Computed values

crystal; space group; method; net magnetization [μ_B/atom]
Co1 Mn1 O6 Se2; P2_1/c; r²SCAN+U; 0.0
CoVMoO6; P-421m; r2SCAN; 0.4
PdI2Br; C2; r2SCAN; 0.0
LiAgIn2Se4; P2221; r²SCAN+rVV10; 0.0
Al1 Ba2 Cd3; P6_3/mmc; r²SCAN+rVV10; 0.0
B4 Ta1 Th1; Cmmm; r2SCAN; 0.0
Cd1 Cl3 K1; Pnma; PBE; 0.0
Al1 K1 Pt2; P6_3/mmc; r2SCAN; 0.0